crystal & space group & system & functional & remark & result \\
\hline
FeNiSe₄ & C2/m & two-dimensional crystal, 1 monolayer & rMS-RPBEl & - & mean density of states in a window of roughly ±0.2 eV centred on E_F 0.344 states/eV per atom; spin polarization near the Fermi level -43.59 %; maximum spin magnetic moment on a single atom 1.569 Bohr magnetons \\
Cr₅Rh & P4/mmm & - & r²SCAN & doubtful & mean density of states in a window of roughly ±0.2 eV centred on E_F 0.694 states/eV per atom; spin polarization near the Fermi level 82.26 %; maximum spin magnetic moment on a single atom 2.726 Bohr magnetons \\
LaInO & P4/nmm & (100) surface, 4.0 Å film & GGA-PBEsol & doubtful & mean density of states in a window of roughly ±0.2 eV centred on E_F 0.558 states/eV per atom \\
La₃Au₄Sn₂ & C2/m & - & r²SCAN & - & mean density of states in a window of roughly ±0.2 eV centred on E_F 0.306 states/eV per atom \\
La₃Zn₂ & I4/mmm & (110) slab, 7.9 Å thick & HSE & doubtful & mean density of states in a window of roughly ±0.2 eV centred on E_F 0.670 states/eV per atom \\
fluorite-type PtSn₂ & - & (110) slab, 6.8 Å thick & HSE & - & mean density of states in a window of roughly ±0.2 eV centred on E_F 0.536 states/eV per atom \\
AgInBi & Immm & (001) slab, 11.7 Å thick & DFT-LDA & doubtful & mean density of states in a window of roughly ±0.2 eV centred on E_F 0.576 states/eV per atom \\
NiAl5 & P4/mmm & (110) surface, 5.9 Å film & HSE & doubtful & mean density of states in a window of roughly ±0.2 eV centred on E_F 0.340 states/eV per atom \\
BaAg₂Al & R3̄m & (101̄0) slab, 7.9 Å thick & GGA-PBEsol & - & mean density of states in a window of roughly ±0.2 eV centred on E_F 0.619 states/eV per atom \\
La₂SnO & P4/nmm & (100) slab, 9.4 Å thick & SOGGA & - & mean density of states in a window of roughly ±0.2 eV centred on E_F 0.431 states/eV per atom \\
Rh3Sn4 & R-3m & (10-11) surface, 3.5 Å film & HSE & - & mean density of states in a window of roughly ±0.2 eV centred on E_F 0.622 states/eV per atom \\
Mg₄CuZn & I422 & (100) slab, 6.5 Å thick & HSE & doubtful & mean density of states in a window of roughly ±0.2 eV centred on E_F 0.342 states/eV per atom \\